* (001) silicon with HfO₂ over an interlayer of SiO₂, O atom (bonded to 1 Si at 1.72 Å and 2 Hf at 2.03 to 2.17 Å; 1.9 Å from the defect's centre; 0.3 Å into the amorphous SiO2 from the SiO2/HfO2 interface nearest the channel's upper face) at an O vacancy (charge +2; 0.5 Å into the amorphous SiO2 from the SiO2/HfO2 interface nearest the channel's upper face) in a stack: r2SCAN ΔSCF on HSE06 geometries (remark: atoms' shifts narrowly missed their lab check; one small model of the interface; includes a wider rearrangement of the stack; the defect has rebonded away from its first site; without the defect, a final state kept from drawing electrons into an empty level; a final state kept from drawing electrons into an empty level) core-level O 1s binding-energy shift (relative to the same atom without the defect) 1.20 eV
* SiH2I2 adsorbed on hydroxylated β-Ga2O3(010), with 5.8 terminal OH and 5.8 bridging OH per nm², coverage 0.73 per nm², reacted: split into SiH2I (on O) and I (on Ga), 1 I-Si bond opened: RPBE-D3//r2SCAN+rVV10 (remark: not checked against measurements; other products may be lower) reactive adsorption energy from the gas (negative if exothermic) -1.57 eV
* CH₂CHC* dissociating to CHCHC* + H* on Al/Cu-terminated θ-CuAl₂(101): rev-vdW-DF2 (remark: this method missed its lab check; the surface itself rearranges) activation barrier from the adsorbed reactant 1.17 eV
* otherwise clean GaN(101̄0) surface, reaction Cl* + H* → HCl(g) (recombinative desorption) at two top atoms that face each other across a trough (Ga-Cl and N-H), 1.32 nm² supercell: ωB97M-V//r2SCAN+rVV10 (remark: not checked against measurements) reaction energy (to the separated products) 2.91 eV